Calculated properties

crystal  space group  case  functional  remark  me* [m0]
PbHgTe2  R3m  2D sheet, 3-layer slab  r2SCAN+D3(BJ)  -  0.07
RbZnCl3  P63/mmc  -  PBEsol  -  0.38
BiSb3SeSTe4  -  2D sheet  PBEsol  -  0.09
Hg3BiSbS2Cl8  Cm  -  r2SCAN+D3(BJ)  doubtful  1.51